Simulation summary

TiSiTaC3 (space group Imm2) was studied in GGA-PBE, where its volume equals 13 Å³ per atom.
2H-CuGaO2 (-1.5% (0001) biaxial strain) was studied in GGA-PBEsol, where its mean electron effective mass equals 0.44 electron masses.
Within GGA-PBE, ordered Sn0.125Si0.875 (space group P-43m) (-1% (001) biaxial strain) is found to have a volume of 22 Å³ per atom.
Within r2SCAN+D3(BJ), ordered WSe0.25Te1.75 (space group Pm) (+3% (001) biaxial strain) is found to have a volume of 26 Å³ per atom.
Sn2N2S (space group P6_3/mmc) was studied in GGA-PBEsol (remark: without LO-TO splitting), where its highest zone-center phonon frequency equals 569 cm⁻¹.
Within rVV10, GeSb2S2Te2 (space group R3m) is found to have a formation energy of -0.2 eV per atom.
Within r2SCAN+D3(BJ), Al3As2Sb (space group I-4m2) (uniaxial strain ∥ [001]: -1.5%) is found to have a mean electron effective mass of 0.35 electron masses.
NiCu3 (space group Cmmm) was studied in PET-OMat-S (machine-learned potential), where its volume equals 11 Å³ per atom.
B2 InRh was studied in revTPSS, where its formation energy equals -0.5 eV per atom.
Pd3Ni3GeSi2 (space group P-6) (under 4 GPa pressure) was studied in DFT-LDA, where its calculated band gap equals 0.0 eV.
Within rev-vdW-DF2, Zn3GeO4 (space group R3m) (remark: doubtful: the gap is so narrow that the bands may be inverted) is found to have a mean electron effective mass of 0.16 electron masses.
Sr2PdO3 (space group Immm) was studied in GW (G0W0@PBE), where its calculated band gap equals 1.7 eV.